Relaxed structures from a DFT study of an As vacancy near the interface of HfO2 on In-terminated InAs(001)

They can include metastable forms and reference structures, such as a clean host or a free molecule. Learned potentials proposed many of the starting structures, and made any amorphous part.

A periodic cell (As79H4Hf84In96O190, charge +2, net moment 1 μB), relaxed in HSE06:
453
Lattice="12.2171 12.2171 0 -12.2171 12.2171 0 -0.5656 0.4822 28.2393" pbc="T T T"
O -11.322 12.968 0.049
O 0.877 12.966 0.041
In -0.178 2.763 0.242
In -0.187 14.987 0.24
In -6.311 15.507 0.216
In 5.903 15.513 0.217
In -3.613 6.887 0.407
In -3.608 19.101 0.412
In -2.912 11.891 0.459
In 9.306 11.892 0.453
In -9.341 12.342 0.727
In 2.872 12.36 0.706
In 2.733 6.535 0.768
In 2.727 18.756 0.772
As -1.57 7.959 1.617
As -1.563 20.169 1.621
As 1.212 4.625 1.73
As -4.847 4.912 1.73
As 1.201 16.849 1.733
As -4.84 17.118 1.73
As -4.854 10.79 1.793
As 7.366 10.788 1.791
As -7.704 8.029 1.866
As 4.523 8.021 1.863
As -1.839 13.831 1.856
As 10.384 13.828 1.854
As -7.636 13.9 1.927
As 4.57 13.91 1.925
As 1.328 10.723 2.023
As 1.331 22.92 2.03
In 2.902 3.228 3.248
In -0.341 6.208 3.186
In -3.201 9.281 3.249
In 9.028 9.283 3.247
In 2.897 15.463 3.249
In -0.324 18.44 3.22
In -3.358 15.5 3.275
In 8.852 15.497 3.256
In -6.343 6.34 3.364
In 5.888 6.333 3.363
In -6.242 12.326 3.438
In 5.973 12.332 3.421
In 12.003 12.333 3.358
In -0.214 12.352 3.36
In 2.909 9.295 3.482
In 2.901 21.496 3.516
As 1.373 1.676 4.796
As -1.781 4.719 4.824
As 4.357 4.766 4.846
As 1.273 7.677 4.786
As 7.504 7.799 4.843
As 1.341 13.94 4.804
As -1.778 16.935 4.839
As 1.272 19.896 4.833
As -4.751 7.831 4.85
As -1.776 10.843 4.867
As 10.448 10.832 4.872
As -4.759 13.929 4.903
As 7.452 13.934 4.888
As 4.339 17.002 4.851
As -7.783 10.847 4.984
As 4.426 10.85 4.972
In -0.202 3.155 6.28
In -3.307 6.248 6.343
In 2.795 6.249 6.348
In -0.194 9.271 6.27
In 2.849 12.444 6.349
In -0.204 21.496 6.335
In 6.013 9.315 6.391
In -9.372 12.391 6.399
In -3.25 12.374 6.423
In 8.961 12.371 6.397
In -6.337 15.446 6.378
In -0.189 15.433 6.351
In 5.873 15.458 6.352
In -3.261 18.468 6.394
In 2.802 18.467 6.412
In -6.248 9.311 6.457
As 4.431 7.715 7.85
As 1.298 10.837 7.835
As -1.685 1.663 7.886
As 1.334 4.669 7.888
As -1.764 7.824 7.866
As -7.868 13.936 7.927
As -1.684 13.883 7.909
As 4.341 13.953 7.915
As -4.823 16.975 7.916
As 7.39 16.979 7.906
As -1.724 19.991 7.903
As 4.373 19.995 7.905
As 1.351 23.003 7.873
As -4.72 10.829 8.003
As 7.478 10.834 7.979
As 1.267 16.976 7.953
In -0.521 5.959 9.136
In 3.184 9.589 9.104
In 8.952 15.411 9.33
In -0.19 12.328 9.439
In -6.348 12.37 9.411
In 5.883 12.402 9.383
In -3.23 15.452 9.362
In -0.193 24.497 9.38
In 2.848 3.208 9.509
In 5.894 6.252 9.504
In 2.827 15.484 9.452
In -0.223 18.534 9.503
In 5.855 18.487 9.456
In -3.207 21.473 9.489
In 2.875 21.513 9.456
In -3.239 9.245 9.55
As -4.771 13.927 10.828
As 7.445 13.916 10.844
As -10.943 13.847 10.91
As 1.271 13.919 10.913
As -1.837 4.742 10.999
As 4.243 4.873 11.032
As -4.844 7.766 11.042
As -1.527 10.657 11.028
As -7.796 10.801 10.971
As 4.432 10.823 11.001
As -1.817 17.018 10.966
As 4.293 17.045 11.019
As -4.798 19.988 11.033
As 1.324 20.054 11.047
As -1.574 22.912 10.985
In -3.293 12.239 12.217
In 8.94 12.231 12.207
In -6.257 15.537 12.324
In 5.976 15.527 12.326
In -0.273 3.144 12.393
In -9.389 12.329 12.394
In 2.818 12.403 12.361
In -0.301 15.438 12.398
In -3.346 6.277 12.598
In 2.68 6.436 12.641
In 5.989 9.32 12.622
In -6.272 9.358 12.627
In -3.299 18.49 12.62
In 2.783 18.565 12.648
In -0.025 21.564 12.77
In -0.244 9.605 13.175
As -7.718 13.876 13.669
As -2.009 13.915 13.723
As 4.508 13.879 13.683
As 10.212 13.897 13.735
As 1.242 4.577 14
As -4.473 10.754 13.972
As 7.734 10.767 13.963
As 1.248 16.817 14.021
As -4.89 16.911 14.127
As 7.339 16.899 14.138
As -1.672 7.595 14.209
As -7.931 7.956 14.185
As 4.279 7.98 14.178
As -10.721 11.046 14.244
As -1.638 19.867 14.174
As 1.567 11.165 14.311
In -6.199 12.345 15.12
In 6.019 12.342 15.128
In -9.105 15.381 15.232
In 3.093 15.389 15.23
In -0.408 0.427 15.318
In -0.445 12.692 15.349
In -0.661 5.483 15.531
In 8.529 14.933 15.511
In -3.696 14.953 15.504
In -0.691 17.757 15.517
In -6.636 18.314 15.489
In 5.59 18.316 15.494
In -2.771 9.355 15.849
In -2.753 21.592 15.8
In -8.987 9.729 15.956
In 3.259 9.721 15.977
O -1.101 10.751 15.971
O -2.138 4.128 16.127
O 3.906 4.915 16.054
O -2.137 16.356 16.116
O 3.924 17.121 16.058
O -1.141 23.017 16.05
O -7.077 10.827 16.223
O 5.147 10.825 16.236
O -5.53 13.915 16.431
O 6.687 13.913 16.435
O -9.517 13.948 16.599
O 2.702 13.948 16.597
O -0.155 1.983 16.793
O -0.151 14.221 16.797
H -4.1 9.315 16.928
H 8.156 9.343 16.917
O -2.79 13.931 17.173
O 9.416 13.924 17.195
O 1.579 9.269 17.303
O 1.569 21.489 17.315
O -1.352 8.375 17.54
O 5.62 6.339 17.633
O -3.782 6.559 17.65
O 5.625 18.554 17.638
O -1.348 20.591 17.555
O -0.428 5.377 17.684
Hf -0.241 10.14 17.736
O -0.437 17.599 17.684
O -3.783 18.773 17.655
Hf -1.511 3.222 17.837
O -8.091 9.067 17.808
O 4.138 9.058 17.821
Hf -1.514 15.463 17.832
Hf -0.255 22.353 17.75
Hf -10.765 13.919 18.032
Hf 1.457 13.93 18.031
Hf 3.865 5.305 18.07
Hf 3.87 17.518 18.07
Hf -6.543 10.378 18.181
Hf 5.687 10.374 18.194
O -11.43 11.95 18.305
O 0.78 11.95 18.278
Hf -6.376 14.045 18.271
Hf 5.845 14.045 18.277
O -7.519 15.592 18.299
O 4.698 15.588 18.306
Hf -1.982 6.721 18.498
O -4.686 11.406 18.517
O 7.535 11.401 18.535
O -7.307 12.301 18.493
O 4.919 12.299 18.499
Hf -1.982 18.946 18.505
O 2.28 3.934 18.553
O -2.107 10.902 18.556
O 10.115 10.9 18.615
O 2.281 16.145 18.552
O 2.294 6.552 18.688
O 2.296 18.765 18.687
Hf -3.142 12.727 18.788
Hf 9.079 12.717 18.812
Hf -5.136 6.822 18.996
O -5.309 8.898 18.999
O 6.909 8.892 19.01
Hf -5.138 19.033 18.994
O -2.471 4.603 19.138
Hf 2.584 8.684 19.095
O -2.477 16.823 19.143
Hf 2.58 20.906 19.09
O 0.109 3.096 19.201
O -4.657 14.261 19.25
O 0.107 15.324 19.197
O 7.559 14.258 19.265
Hf 0.773 5.169 19.445
Hf 0.775 17.394 19.44
O -2.188 2.134 19.645
O -2.189 14.354 19.634
O 0.462 9.621 19.663
Hf -3.579 9.975 19.716
Hf 8.639 9.968 19.735
O 2.895 10.609 19.749
O -9.607 13.538 19.676
O 2.603 13.524 19.673
O 0.462 21.837 19.68
O -9.322 10.607 19.757
O -3.196 7.789 19.854
O -3.197 20.004 19.865
O 4.357 5.141 20.04
O -0.464 6.875 19.957
O 4.357 17.352 20.043
O -0.463 19.091 19.965
O -4.976 5.092 20.077
O -4.98 17.306 20.078
O -7.887 7.932 20.187
O 4.326 7.934 20.194
O -6.884 10.474 20.24
O 5.332 10.469 20.247
Hf -8.729 15.452 20.223
Hf 3.482 15.453 20.228
Hf -3.754 15.731 20.32
Hf 8.465 15.734 20.321
Hf -11.002 11.499 20.419
Hf 1.219 11.504 20.41
O -7.155 14.124 20.413
O 5.053 14.123 20.418
Hf -7.984 12.146 20.458
Hf 4.235 12.143 20.46
O -0.48 12.539 20.571
O 11.733 12.534 20.59
O -3.194 11.852 20.705
O 9.005 11.854 20.743
O 2.143 4.912 20.988
O 2.141 17.133 20.985
Hf -0.684 2.384 21.112
O 1.83 7.866 21.099
Hf -0.681 14.604 21.101
O 1.832 20.08 21.102
O -1.996 9.543 21.222
O -2.001 21.756 21.244
Hf -0.068 8.426 21.262
Hf -0.064 20.642 21.274
O -0.292 4.552 21.387
Hf 3.459 6.521 21.42
O -0.291 16.765 21.39
Hf 3.46 18.742 21.417
O -5.34 7.321 21.465
Hf -6.605 8.922 21.496
Hf 5.612 8.918 21.504
O -5.344 19.532 21.476
O -4.544 9.782 21.688
O 7.668 9.774 21.702
O -9.579 12.186 21.821
O 2.637 12.181 21.82
O 1.219 14.751 21.836
O 1.209 2.533 21.851
O -6.424 12.361 21.911
O 5.796 12.362 21.91
O -2.495 3.255 21.982
O -3.342 5.872 22.044
Hf -3.348 7.971 22.008
O -5.245 15.517 22.022
O -2.494 15.464 21.979
O 6.968 15.522 22.021
O -3.343 18.08 22.047
Hf -3.349 20.179 22.018
Hf -1.651 11.522 22.078
Hf 10.564 11.518 22.096
O 0.39 10.456 22.158
O 0.39 22.669 22.172
Hf -5.316 5.322 22.33
O -8.49 15.124 22.262
O 3.727 15.131 22.268
Hf -5.319 17.534 22.332
O -7.225 17.835 22.517
O 4.997 17.845 22.514
O -1.363 7.463 22.645
Hf -6.708 14.19 22.599
Hf 5.509 14.192 22.598
O -1.058 1.177 22.709
O -1.044 13.392 22.7
O -1.365 19.671 22.653
Hf -1.662 5.105 22.808
O -7.995 8.071 22.775
O 4.224 8.064 22.781
Hf -1.659 17.321 22.809
Hf 1.412 4.474 22.881
Hf 1.415 16.69 22.878
O -6.633 10.109 23.232
O 5.575 10.114 23.233
Hf -5.079 11.422 23.18
Hf 7.138 11.42 23.176
Hf -9.896 13.683 23.227
Hf 2.32 13.682 23.222
O 2.723 5.896 23.307
O 2.727 18.111 23.305
O -3.196 12.267 23.379
O 9.024 12.256 23.423
O 0.076 5.639 23.827
O 0.081 17.852 23.827
O -3.616 8.076 23.97
O -1.383 10.64 24.044
Hf -2.391 14.168 23.973
Hf 9.831 14.167 23.997
O -3.616 20.285 23.978
O -1.137 3.523 24.127
O -8.132 13.285 24.095
O -5.519 13.292 24.091
O 4.08 13.283 24.095
O 6.695 13.295 24.089
O -1.139 15.738 24.125
O -1.378 22.851 24.057
O 1.889 3.176 24.321
O -5.351 5.354 24.342
O 1.883 15.388 24.319
O -5.349 17.569 24.343
Hf 4.514 6.162 24.427
Hf 0.712 10.605 24.381
O -11.202 12.651 24.355
O 1.019 12.651 24.356
Hf 4.516 18.378 24.426
Hf 0.719 22.821 24.389
Hf -7.958 9.263 24.558
Hf 4.256 9.263 24.561
O -2.391 5.75 24.678
O 0.374 8.601 24.704
O -9.475 10.591 24.713
O 2.735 10.588 24.715
O -2.388 17.964 24.682
O 0.377 20.815 24.706
Hf -1.631 7.839 24.801
Hf -1.63 20.055 24.806
O -3.832 15.243 24.898
O 8.38 15.246 24.899
O 7.745 10.541 24.972
O -4.461 10.55 24.971
O -6.461 7.828 25.06
O 5.753 7.827 25.063
O 3.183 7.661 25.265
O 3.187 19.877 25.264
O -8.088 16.777 25.42
O 4.13 16.773 25.415
O -1.59 13.168 25.517
O 10.634 13.169 25.533
Hf -0.636 4.821 25.712
Hf -4.741 8.589 25.721
Hf 7.475 8.583 25.726
Hf -2.604 11.208 25.672
Hf 9.602 11.207 25.663
Hf -0.634 17.037 25.71
Hf -3.964 4.882 25.881
Hf -3.962 17.096 25.88
O -2.523 9.138 26.039
Hf -8.306 12.258 25.998
Hf 3.905 12.255 25.996
Hf -5.209 14.044 25.961
Hf 7 14.046 25.959
O -2.527 21.354 26.042
Hf 1.34 7.384 26.106
O -7.181 10.44 26.058
O 5.031 10.44 26.06
Hf 1.343 19.599 26.107
O 1.369 5.353 26.183
O -0.689 6.829 26.242
O 1.372 17.568 26.181
O -0.686 19.044 26.244
Hf 2.539 3.686 26.29
O 0.209 11.123 26.323
Hf -11.873 13.232 26.299
Hf 0.334 13.237 26.291
Hf 2.54 15.902 26.287
O 0.231 23.34 26.333
O -9.79 13.669 26.495
O 2.421 13.665 26.505
O 0.265 3.136 26.574
O -4.13 6.764 26.62
O 0.265 15.354 26.572
O -4.129 18.975 26.625
O -3.99 12.712 26.664
O 8.22 12.715 26.66
O -6.93 13.469 26.684
O 5.28 13.469 26.681
O -2.183 4.35 26.965
O -5.31 15.861 26.975
O 6.902 15.864 26.975
O -2.18 16.564 26.968
H 2.88 6.721 27.424
H 2.879 18.937 27.428
O -5.303 8.903 27.663
O 6.913 8.898 27.668
O -2.131 11.17 27.686
O 10.088 11.174 27.678
O 0.992 8.455 27.758
O 0.992 20.672 27.755
O -8.703 11.502 27.864
O 3.51 11.501 27.865
O -8.824 16.281 27.985
O 3.392 16.282 27.981
In -0.392 10.037 28.187
In -7.038 10.115 28.215
In 5.181 10.118 28.215
In -0.395 22.251 28.188

A periodic cell (As79H4Hf84In96O190, charge +1), relaxed in HSE06:
453
Lattice="12.2171 12.2171 0 -12.2171 12.2171 0 -0.5656 0.4822 28.2393" pbc="T T T"
O -11.327 12.965 0.045
O 0.873 12.97 0.042
In -0.181 2.762 0.239
In -0.19 14.989 0.238
In -6.31 15.509 0.217
In 5.902 15.514 0.218
In -3.616 6.889 0.409
In -3.607 19.103 0.412
In -2.913 11.897 0.455
In 9.308 11.891 0.453
In -9.342 12.347 0.723
In 2.872 12.364 0.702
In 2.731 6.537 0.771
In 2.719 18.764 0.779
As -1.574 7.963 1.618
As -1.563 20.17 1.626
As 1.209 4.625 1.729
As -4.852 4.915 1.732
As 1.194 16.854 1.738
As -4.841 17.122 1.732
As -4.856 10.798 1.793
As 7.367 10.788 1.791
As -7.71 8.037 1.873
As 4.524 8.023 1.863
As -1.842 13.837 1.857
As 10.384 13.827 1.856
As -7.639 13.904 1.929
As 4.567 13.913 1.928
As 1.326 10.729 2.021
As 1.332 22.925 2.032
In -0.342 6.211 3.184
In -0.329 18.441 3.234
In 2.9 3.233 3.254
In -3.203 9.289 3.252
In 9.026 9.283 3.253
In -3.361 15.503 3.283
In 2.891 15.466 3.253
In 8.85 15.498 3.256
In -6.348 6.345 3.368
In 5.885 6.335 3.368
In -6.244 12.333 3.443
In 5.974 12.334 3.42
In 12.005 12.336 3.365
In -0.217 12.356 3.363
In 2.909 9.3 3.48
In 2.899 21.506 3.529
As 1.373 1.682 4.804
As -1.784 4.721 4.82
As 1.272 7.681 4.779
As -4.758 7.84 4.85
As 1.335 13.945 4.809
As 1.272 19.899 4.843
As 4.352 4.771 4.852
As 7.5 7.8 4.851
As 10.448 10.834 4.875
As -1.78 10.85 4.871
As -4.766 13.938 4.912
As 7.451 13.936 4.889
As -1.786 16.938 4.854
As 4.337 17.004 4.854
As -7.786 10.861 4.997
As 4.427 10.854 4.969
In -0.203 3.164 6.285
In -3.313 6.252 6.337
In -0.192 9.273 6.268
In 2.851 12.448 6.348
In -0.205 21.501 6.345
In 2.788 6.259 6.353
In 6.007 9.318 6.397
In -9.366 12.412 6.422
In -3.253 12.383 6.433
In 8.96 12.374 6.401
In -0.198 15.429 6.368
In -6.343 15.455 6.394
In 5.871 15.459 6.356
In -3.275 18.469 6.413
In 2.802 18.466 6.424
In -6.247 9.322 6.468
As -1.777 7.832 7.849
As 1.299 10.845 7.823
As -1.688 1.669 7.886
As 1.324 4.683 7.893
As 4.421 7.726 7.856
As -1.688 13.881 7.928
As 4.342 13.953 7.918
As -4.845 16.987 7.943
As 7.389 16.983 7.903
As -1.725 19.993 7.91
As 4.376 19.998 7.91
As 1.35 23.014 7.878
As -4.723 10.841 8.013
As 7.478 10.835 7.98
As -7.875 13.966 7.961
As 1.269 16.97 7.962
In -0.543 5.973 9.13
In 3.176 9.605 9.111
In 8.952 15.42 9.333
In -6.332 12.398 9.43
In 5.884 12.401 9.389
In -3.251 15.446 9.376
In -0.19 24.514 9.388
In 2.852 3.269 9.548
In 5.845 6.251 9.538
In -0.22 12.282 9.455
In 2.818 15.466 9.467
In -0.225 18.53 9.509
In 5.868 18.497 9.466
In -3.212 21.473 9.497
In 2.877 21.52 9.458
In -3.196 9.289 9.559
As 7.445 13.921 10.843
As -10.947 13.874 10.914
As -4.768 13.935 10.878
As 1.274 13.881 10.915
As -1.848 4.754 10.998
As -4.811 7.77 11.032
As -7.798 10.814 10.968
As 4.438 10.831 11.005
As -1.816 17.011 10.969
As 4.294 17.045 11.011
As -4.803 19.985 11.037
As 1.328 20.054 11.045
As -1.569 22.916 10.983
As 4.125 5.002 11.108
As -1.425 10.556 11.063
In -3.186 12.208 12.191
In 8.958 12.25 12.204
In 5.972 15.53 12.328
In -6.317 15.598 12.314
In -0.263 3.187 12.407
In -9.399 12.34 12.388
In 2.796 12.359 12.407
In -0.288 15.423 12.385
In -3.315 6.308 12.635
In -6.28 9.333 12.594
In 5.975 9.307 12.631
In -3.298 18.486 12.62
In 2.787 18.561 12.646
In 2.421 6.734 12.661
In 0.3 9.01 12.794
In -0.023 21.561 12.769
As -7.747 13.906 13.659
As -1.974 13.9 13.731
As 4.497 13.879 13.673
As 10.221 13.916 13.736
As -4.515 10.803 13.911
As 7.725 10.789 13.944
As 1.218 4.665 14.002
As 1.25 16.815 14.015
As -4.893 16.909 14.126
As 7.344 16.898 14.129
As -1.626 7.638 14.187
As -7.924 7.95 14.184
As 4.275 7.984 14.196
As -10.722 11.048 14.241
As 1.528 11.008 14.245
As -1.642 19.873 14.175
In -6.231 12.373 15.109
In 6.011 12.357 15.127
In -9.157 15.42 15.203
In 3.09 15.383 15.232
In -0.409 0.432 15.317
In -0.383 12.628 15.3
In -0.729 5.513 15.526
In -3.685 14.943 15.488
In 8.522 14.931 15.515
In -0.687 17.76 15.512
In -6.649 18.312 15.476
In 5.596 18.304 15.491
In -2.811 9.492 15.645
In -2.788 21.644 15.737
In -8.984 9.729 15.948
In 3.259 9.754 15.966
O -1.144 10.796 16.034
O -1.15 23.021 16.045
O -2.164 4.122 16.144
O 3.901 4.916 16.058
O -2.125 16.347 16.102
O 3.924 17.118 16.058
O -7.071 10.832 16.211
O 5.168 10.837 16.242
O -5.536 13.916 16.426
O 6.686 13.92 16.439
O 2.698 13.937 16.593
O -9.54 13.974 16.571
O -0.164 1.98 16.797
O -0.157 14.184 16.788
H -3.971 9.286 16.9
H 8.193 9.328 16.928
O -2.81 13.938 17.181
O 9.413 13.915 17.198
O 1.582 9.275 17.312
O 1.574 21.492 17.309
O 5.622 6.334 17.63
O -1.294 8.344 17.591
O 5.628 18.551 17.634
O -1.324 20.581 17.569
O -0.439 5.361 17.692
O -3.776 6.535 17.662
Hf -0.269 10.101 17.734
O -0.431 17.596 17.678
O -3.778 18.766 17.653
Hf -0.263 22.341 17.741
Hf -1.516 3.221 17.843
O -8.087 9.07 17.802
O 4.137 9.07 17.817
Hf -1.506 15.445 17.815
Hf -10.765 13.924 18.024
Hf 1.449 13.905 18.026
Hf 3.867 5.302 18.068
Hf 3.87 17.519 18.069
Hf -6.533 10.376 18.171
Hf 5.688 10.374 18.193
O 0.795 11.943 18.302
O -11.426 11.951 18.301
Hf -6.369 14.045 18.268
Hf 5.846 14.044 18.282
O -7.517 15.588 18.303
O 4.699 15.587 18.309
Hf -1.975 6.722 18.507
O -4.677 11.401 18.51
O 7.54 11.398 18.536
O -7.3 12.3 18.487
O 4.919 12.299 18.503
O 2.284 16.151 18.549
Hf -1.976 18.944 18.5
O 2.281 3.929 18.552
O -2.096 10.899 18.602
O 10.121 10.898 18.618
O 2.295 6.547 18.693
O 2.298 18.768 18.684
Hf -3.133 12.718 18.792
Hf 9.082 12.714 18.812
Hf -5.132 6.815 18.992
O -5.299 8.894 18.975
O 6.914 8.888 19.002
Hf -5.136 19.03 18.986
Hf 2.581 8.688 19.084
O -2.469 16.81 19.132
Hf 2.582 20.906 19.082
O 0.111 3.089 19.204
O -2.471 4.589 19.158
O 0.112 15.312 19.19
O -4.656 14.254 19.257
O 7.56 14.253 19.269
Hf 0.773 5.165 19.441
Hf 0.775 17.385 19.432
O -2.183 14.345 19.634
O 0.468 9.616 19.674
Hf -3.576 9.969 19.716
Hf 8.642 9.964 19.731
O -9.603 13.53 19.665
O 2.61 13.532 19.672
O 10.029 14.342 19.652
O 0.467 21.837 19.674
O -9.316 10.603 19.756
O 2.903 10.602 19.762
O -3.199 7.787 19.862
O -3.194 20.001 19.863
O 4.358 5.134 20.042
O -0.461 6.857 19.98
O 4.357 17.355 20.041
O -0.46 19.083 19.968
O -4.978 5.087 20.085
O -4.974 17.304 20.075
O -7.885 7.933 20.185
O 4.332 7.928 20.191
O -6.874 10.469 20.23
O 5.34 10.47 20.25
Hf -8.73 15.448 20.221
Hf 3.481 15.45 20.222
Hf -3.746 15.728 20.311
Hf 8.464 15.727 20.328
Hf -10.999 11.501 20.404
Hf 1.216 11.496 20.4
O -7.157 14.119 20.414
O 5.056 14.123 20.423
Hf -7.979 12.14 20.45
Hf 4.235 12.14 20.462
O -0.484 12.531 20.583
O 11.733 12.529 20.591
O 9.004 11.847 20.747
O -3.21 11.852 20.724
O 2.142 4.907 20.987
O 2.141 17.131 20.982
Hf -0.683 2.381 21.113
O 1.834 7.862 21.105
Hf -0.682 14.598 21.1
O 1.834 20.081 21.099
O -1.999 9.539 21.234
O -1.998 21.753 21.242
Hf -0.062 8.421 21.266
Hf -0.062 20.639 21.266
O -0.291 4.539 21.397
Hf 3.458 6.519 21.413
O -0.291 16.759 21.388
Hf 3.459 18.74 21.412
O -5.343 7.321 21.469
Hf -6.607 8.921 21.496
Hf 5.612 8.914 21.501
O -5.341 19.529 21.475
O -4.548 9.777 21.692
O 7.67 9.769 21.701
O 1.215 2.526 21.846
O -9.575 12.185 21.814
O 2.635 12.184 21.818
O 1.216 14.748 21.837
O -6.421 12.356 21.906
O 5.795 12.361 21.913
O -2.497 3.248 21.991
O -3.342 5.869 22.05
Hf -3.347 7.969 22.011
O -5.246 15.515 22.019
O -2.494 15.462 21.977
O 6.967 15.52 22.03
O -3.34 18.078 22.047
Hf -3.347 20.176 22.014
Hf -1.652 11.517 22.081
Hf 10.567 11.514 22.092
O 0.388 10.452 22.168
O 0.392 22.668 22.17
Hf -5.318 5.321 22.328
O -8.488 15.123 22.263
O 3.723 15.13 22.267
Hf -5.318 17.532 22.324
O -7.223 17.835 22.515
O 4.996 17.845 22.514
Hf -6.706 14.187 22.591
Hf 5.506 14.192 22.598
O -1.055 1.173 22.711
O -1.364 7.46 22.655
O -1.049 13.392 22.703
O -1.362 19.671 22.652
Hf -1.661 5.103 22.81
O -7.997 8.071 22.775
O 4.225 8.063 22.781
Hf -1.657 17.317 22.806
Hf 1.414 4.469 22.879
Hf 1.417 16.687 22.874
O -6.636 10.111 23.232
O 5.579 10.112 23.233
Hf -5.076 11.418 23.168
Hf 7.141 11.417 23.169
Hf -9.893 13.677 23.221
Hf 2.318 13.679 23.218
O 2.724 5.893 23.305
O 2.725 18.111 23.302
O -3.192 12.259 23.401
O 9.027 12.253 23.426
O 0.079 5.634 23.828
O 0.082 17.848 23.825
O -3.617 8.073 23.975
Hf -2.391 14.167 23.976
Hf 9.829 14.167 23.991
O -3.614 20.284 23.976
O -1.138 3.521 24.132
O -1.382 10.634 24.051
O -8.131 13.279 24.095
O -5.517 13.292 24.084
O 4.078 13.283 24.096
O 6.697 13.293 24.088
O -1.141 15.738 24.127
O -1.377 22.845 24.056
O 1.89 3.17 24.319
O -5.349 5.352 24.343
O 1.883 15.387 24.318
O -5.346 17.568 24.339
Hf 4.513 6.162 24.422
Hf 0.714 10.604 24.378
O -11.198 12.649 24.354
O 1.019 12.651 24.358
Hf 4.513 18.378 24.423
Hf 0.72 22.819 24.382
Hf -7.958 9.262 24.557
Hf 4.258 9.262 24.558
O -2.389 5.748 24.683
O 0.375 8.601 24.708
O -9.476 10.589 24.712
O 2.737 10.587 24.713
O -2.387 17.965 24.68
O 0.379 20.814 24.707
Hf -1.632 7.84 24.803
Hf -1.629 20.056 24.803
O -3.834 15.244 24.897
O 8.381 15.245 24.903
O -4.468 10.546 24.969
O 7.745 10.54 24.97
O -6.463 7.827 25.059
O 5.753 7.826 25.063
O 3.183 7.66 25.264
O 3.185 19.876 25.266
O -8.088 16.776 25.416
O 4.128 16.772 25.413
O -1.59 13.169 25.521
O 10.633 13.168 25.531
Hf -0.635 4.821 25.713
Hf -4.743 8.588 25.721
Hf 7.476 8.583 25.723
Hf -2.612 11.209 25.664
Hf 9.602 11.207 25.659
Hf -0.633 17.037 25.708
Hf -3.966 4.881 25.879
Hf -3.963 17.097 25.875
O -2.528 9.139 26.042
Hf -8.308 12.256 25.995
Hf 3.904 12.253 25.994
Hf -5.213 14.044 25.954
Hf 7 14.043 25.958
O -2.527 21.354 26.041
Hf 1.341 7.384 26.108
O -7.185 10.438 26.061
O 5.03 10.438 26.06
Hf 1.343 19.601 26.109
O 1.371 5.353 26.183
O -0.688 6.829 26.243
O 1.373 17.57 26.18
O -0.686 19.044 26.242
Hf 2.54 3.685 26.287
O 0.218 11.124 26.327
Hf -11.874 13.231 26.294
Hf 0.333 13.235 26.292
Hf 2.538 15.901 26.285
O 0.231 23.34 26.33
O -9.79 13.668 26.497
O 2.421 13.664 26.51
O 0.267 3.136 26.574
O -4.132 6.762 26.624
O 0.267 15.355 26.572
O -4.129 18.975 26.626
O -3.996 12.714 26.661
O 8.219 12.713 26.661
O -6.933 13.468 26.681
O 5.279 13.466 26.68
O -2.181 4.348 26.969
O -5.313 15.861 26.972
O 6.901 15.862 26.975
O -2.179 16.563 26.966
H 2.879 6.721 27.427
H 2.874 18.937 27.438
O -5.307 8.903 27.664
O 6.916 8.9 27.665
O -2.133 11.175 27.681
O 10.088 11.173 27.677
O 0.991 8.456 27.76
O 0.989 20.674 27.758
O -8.705 11.503 27.865
O 3.512 11.501 27.866
O -8.822 16.281 27.981
O 3.391 16.281 27.979
In -0.393 10.041 28.185
In -7.039 10.119 28.218
In 5.182 10.119 28.214
In -0.394 22.257 28.188
